HfN (space group Fm-3m), dissolved Mo, rich limits set by the pure elements or spontaneous vacancies, ignoring other compounds; optB86b-vdW on r2SCAN geometries (remark: the same calculation in r2SCAN missed its lab check); equilibrium activation energy for diffusion by the Hf vacancy mechanism, relative to its most stable site (Hf-rich limit): 5.88 eV; equilibrium activation energy Q for diffusion via Hf vacancies in the N-rich limit, measured from its lowest-energy site: 4.22 eV